{"compound": "Mo", "space_group": "Im3̄m", "system": "Cu-F pair (Cu on Mo's site and F off-centre on a vacant Mo site), 108-site supercell, 2.58 Å apart, on lattice sites 2.73 Å apart, sharing 1 host neighbour, F beside 4 Mo", "method": "PBEsol on rescaled r²SCAN geometries", "remark": "the same calculation in r2SCAN missed its lab check on indium's pairs in Cu and Ag; may include binding to the vacancy beside F; the interaction reaches far, so further shells and periodic images may matter", "E_b (positive if bound) [eV]": 0.533}